DFT results

Within MACE-MPA-0+D3(BJ) (machine-learned potential), Si substituting for Ge in Na2Ga2GeS6 in Fdd2 (1 in 4) is found to have a substitution energy of -1.03 eV.
A N substitutional on O (N$_{O}$) (site 6 of 6) in Br$_2$O$_6$Sr in Cc (substituted fraction x = 1/24) was studied in GGA-PBEsol, where its substitution energy equals 4.54 eV.
Within GGA-PBEsol, CoGeNiSi(110) surface in Pmm2 (slab thickness = 4.4 Å) is found to have a work function of 4.90 eV.
Fe$_4$O$_{11}$Sr$_4$ in Cmmm was studied in PBEsol+DMFT (remark: not the ground state), where its largest lasting moment of a d shell in the paramagnet equals 4.444 μB and its largest instantaneous moment of a d shell equals 4.503 μB.
Within SevenNet-l3i5 (machine-learned potential), AsIn$_3$SSe$_2$(100) surface in Pmn2$_1$ (slab thickness = 10.3 Å) is found to have a surface energy of 0.33 J/m².
Within GGA-PBEsol, AlCoCu$_2$ in C2/m is found to have a formation energy of -0.13 eV per atom.
As substituting for O in La2OS2 in Ibam (1 in 6) was studied in GGA-PBEsol, where its substitution energy equals 6.76 eV.
The neutral Cs vacancy (V$_{Cs}$) in As$_2$Cs$_2$Ge in Ibam (30-site supercell) was studied in GGA-PBEsol, where its calculated widest gap near the Fermi level equals 0.866 eV and its calculated gap between filled and empty levels equals 0.000 eV.
CrN$_4$Ta$_4$W$_3$ in I4mm was studied in HSE, where its calculated band gap equals 0.00 eV.
Within TASK, the (001) surface of ullmannite-type IrSbSe in P213 (9.3 Å film) is found to have a calculated band gap of 0.47 eV.
Within r²SCAN, the neutral Zn vacancy (V$_{Zn}$) in FeZnZr$_6$ in C2/m (32-site supercell) is found to have a density of states within about 0.4 eV of the Fermi level of 1.030 states/eV per atom, a spin polarisation near the Fermi level of -3.90 %, a net spin moment of the cell of 3.297 μB and a largest spin moment on one atom of 1.935 μB.
Within mTASK, a neutral I vacancy in Ca2BiI in R-3m (28-atom cell) is found to have a net spin moment of the cell of 1 μB and a largest spin moment on one atom of 0.010 μB.
A nanosheet of Hf$_3$ScTe$_8$ in C2/m (2-layer) was studied in optB88-vdW (remark: doubtful), where its work function equals 5.42 eV.
ordered Sn$_{0.5}$Ge$_{0.5}$S$_{1.5}$Se$_{0.25}$Te$_{0.25}$ in Cm was studied in r²SCAN, where its energy of mixing from Sn4S6SeTe and Ge4S6SeTe in the R3m structure equals 8.905 meV/atom.
Within DFT-LDA, CaNiRhSi$_2$(100) surface in I$\bar{4}$m2 (slab thickness = 4.0 Å) (remark: doubtful: it includes the strain energy of another functional's geometry) is found to have a surface energy of 1.71 J/m².
B2 AuSc(110) surface (slab thickness = 9.5 Å) was studied in GGA-PBEsol, where its work function equals 3.73 eV.
The neutral O vacancy (V$_{O}$) in F$_8$Fe$_3$H$_4$O$_2$ in C2/m (34-site supercell) was studied in r²SCAN (remark: not the ground state), where its density of states within about 0.4 eV of the Fermi level equals 0.234 states/eV per atom, its spin polarisation near the Fermi level equals -100 %, its net spin moment of the cell equals 28 μB and its largest spin moment on one atom equals 4.082 μB.
BCU(100) surface in Cmcm (slab thickness = 9.0 Å) was studied in PBEsol+SOC, where its work function equals 3.56 eV.
Co$_6$Cu$_3$Ni in P3m1 was studied in EAM (force field), where its shear modulus (Hill average) equals 64.42 GPa, its Young's modulus (Hill average) equals 169.9 GPa, its elastic constant C11 equals 252.1 GPa, its elastic constant C12 equals 133.1 GPa, its elastic constant C13 equals 86.23 GPa and its elastic constant C33 equals 289.7 GPa.
ordered GaAs$_{0.125}$P$_{0.375}$Sb$_{0.5}$ in C2/m was studied in GGA-PBEsol, where its volume equals 20.0 Å³ per atom.
A sheet of Hf4ZrSe10 in C2/m (2 layers) was studied in DFT-LDA, where its ionization energy equals 5.74 eV.
Within r²SCAN, an Au substitutional on Sn (Au$_{Sn}$) in HgPbSn$_2$Te$_4$ in Pmmm (substituted fraction x = 1/8) (remark: doubtful: the cells may differ in a second way, such as a distortion that only some of them made, so their differences needn't come from the stated change) is found to have a substitution energy of 0.96 eV.
Within HSE, BeCN$_2$ in I$\bar{4}$m2 is found to have an electron effective mass of 0.69 electron masses.
A Ge substitutional on In (Ge$_{In}$) in Ag$_3$In in C2/m (substituted fraction x = 1/8) was studied in HSE, where its density of states within about 0.4 eV of the Fermi level equals 0.270 states/eV per atom.
Within HSE, BrCaEuP in P2/m is found to have a largest spin moment on one atom of 6.704 μB.
Cr substituting for Ag (site 1 of 2) in Ag3PS4 in Pmn21 (1 in 12) was studied in r2SCAN+rVV10 (remark: doubtful: it includes the strain energy of another functional's geometry), where its substitution energy equals -0.07 eV.
The (10-10) surface of MgYAu2 in P63/mmc (8.0 Å film) was studied in HSE, where its work function equals 3.81 eV.
Within r²SCAN, a Cl substitutional on F (Cl$_{F}$) (site 2 of 2) in F$_2$Sr$_2$Te$_2$Zn in P$\bar{4}$m2 (substituted fraction x = 1/8) is found to have a lattice constant a of 4.281 Å, a lattice constant c of 9.458 Å, a mean distance from the doped site to its 4 nearest neighbours of 2.758 Å and a change in volume per atom of 3.124 %.
Within SevenNet-l3i5 (machine-learned potential), Rh$_7$V$_3$ in C2/m (remark: doubtful: it relaxed to a cell whose proportions differ from the given one's by over 8%) is found to have a lowest optical phonon at the zone centre (negative if imaginary) of 48.35 cm⁻¹.
Within vdW-DF3-opt2, a sheet of GeSeTe in Pmm2 (5 layers) is found to have a density of states within about 0.2 eV of the Fermi level of 0.357 states/eV per atom.
Au$_3$Sb$_2$Sn$_2$(110) surface in C2/m (slab thickness = 8.1 Å) was studied in HSE, where its calculated band gap equals 0.00 eV.
Within PET-OMat-S (machine-learned potential), Cd$_2$MgSSe$_2$ in P3m1 (remark: without LO-TO splitting) is found to have a highest zone-center phonon of 261 cm⁻¹.